{"compound": "ordered Si₀.₂₅Ge₀.₇₅SSe", "space_group": "#1", "system": "V_Ge⁰ (site 1 of 3), 36-atom host supercell", "method": "r2SCAN0", "theoretical largest spacing between adjacent energy levels near the Fermi level [eV]": 2.297, "theoretical ε(lowest unoccupied) − ε(highest occupied) [eV]": 2.297}